{"formula": "SiO2 on (001) silicon (model 3)", "case": "Si atom (bonded to 3 Si at 2.34 to 2.35 Å; 0.0 Å from the defect's centre; 0.7 Å into the Si from the interface) at a Si dangling bond (backed by three Si, a model of the Pb1 centre) (charge -1; 0.7 Å into the Si from the interface) in a stack", "xc": "HSE06 hybrid DFT", "remark": "one small model of the interface", "ground-state IAO charge of Si [e]": -0.39}